ωB97X-D3(BJ) run on gaseous SnH2Et2⁻, doublet, anion of: diethyldihydridotin (remark: the ion is at best metastable) finished: Sn-H distance (center to ligand) = 1.903 Å, Sn-C distance (center to ligand) = 2.203 Å, C-Sn-C angle = 100 degrees, smallest C-Sn-H angle = 93 degrees, largest C-Sn-H angle = 94 degrees, H-Sn-H angle = 169 degrees
ωB97X-D3(BJ) run on gaseous SnHCl2⁺, singlet, cation of: dichlorohydridotin finished: Sn-H distance = 1.673 Å, Sn-Cl distance (center to ligand) = 2.219 Å, Cl-Sn-Cl angle = 115 degrees, Cl-Sn-H angle = 123 degrees
ωB97X-D3(BJ) run on gaseous SnH2Et2⁺, doublet, cation of: diethyldihydridotin finished: Sn-H distance (center to ligand) = 1.692 Å, shortest Sn-C distance (center to ligand) = 2.112 Å, longest Sn-C distance (center to ligand) = 2.456 Å, C-Sn-C angle = 98 degrees, smallest C-Sn-H angle = 96 degrees, largest C-Sn-H angle = 121 degrees
ωB97X-D3(BJ) run on gaseous SnH(OMe)3⁻, doublet, anion of: hydridotrimethoxotin finished: Sn-H distance (center to ligand) = 1.745 Å, shortest Sn-O distance (center to ligand) = 2.028 Å, longest Sn-O distance (center to ligand) = 2.115 Å, smallest H-Sn-O angle = 92 degrees, largest H-Sn-O angle = 105 degrees, smallest O-Sn-O angle = 92 degrees
ωB97X-D3(BJ) run on gaseous SnH3(NHMe)⁺, doublet, cation of: trihydrido(methylamido)tin finished: Sn-H distance (center to ligand) = 1.681 Å, Sn-N distance = 2.182 Å, smallest H-Sn-H angle = 117 degrees, largest H-Sn-H angle = 118 degrees, smallest H-Sn-N angle = 98 degrees, largest H-Sn-N angle = 100 degrees
ωB97X-D3(BJ) run on gaseous SnH2(OMe2), name: (dimethyl ether)dihydridotin finished: Sn-H distance (center to ligand) = 1.775 Å, Sn-O distance = 2.359 Å, H-Sn-H angle = 92 degrees, smallest H-Sn-O angle = 84 degrees, largest H-Sn-O angle = 86 degrees
ωB97X-D3(BJ) run on gaseous SnH2Br2⁺, doublet, cation of: dibromodihydridotin finished: Sn-H distance (center to ligand) = 1.672 Å, Sn-Br distance (center to ligand) = 2.507 Å, Br-Sn-Br angle = 71 degrees, Br-Sn-H angle = 110 degrees, H-Sn-H angle = 129 degrees
ωB97X-D3(BJ) run on gaseous SnHEt⁺, doublet, cation of: ethylhydridotin finished: Sn-H distance (center to ligand) = 1.728 Å, Sn-C distance (center to ligand) = 2.176 Å, C-Sn-H angle = 113 degrees
ωB97X-D3(BJ) run on gaseous SnH3(tBu)⁺, doublet, cation of: (tert-butyl)trihydridotin finished: Sn-H distance (center to ligand) = 1.685 Å, Sn-C distance (center to ligand) = 2.434 Å, C-Sn-H angle = 99 degrees, H-Sn-H angle = 118 degrees
ωB97X-D3(BJ) run on gaseous SnHBr2⁻, singlet, anion of: dibromohydridotin finished: Sn-H distance = 1.781 Å, Sn-Br distance (center to ligand) = 2.626 Å, Br-Sn-Br angle = 98 degrees, Br-Sn-H angle = 92 degrees
ωB97X-D3(BJ) run on gaseous SnH3(NEt2)⁺, doublet, cation of: (diethylamido)trihydridotin finished: Sn-H distance (center to ligand) = 1.684 Å, Sn-N distance = 2.158 Å, smallest H-Sn-H angle = 116 degrees, largest H-Sn-H angle = 117 degrees, smallest H-Sn-N angle = 99 degrees, largest H-Sn-N angle = 103 degrees
ωB97X-D3(BJ) run on gaseous SnH2(tBu), name: (tert-butyl)dihydridotin finished: Sn-H distance (center to ligand) = 1.727 Å, Sn-C distance (center to ligand) = 2.178 Å, C-Sn-H angle = 108 degrees, H-Sn-H angle = 107 degrees
ωB97X-D3(BJ) run on gaseous SnH2F⁺, singlet, cation of: fluorodihydridotin finished: Sn-H distance (center to ligand) = 1.671 Å, Sn-F distance = 1.863 Å, F-Sn-H angle = 111 degrees, H-Sn-H angle = 138 degrees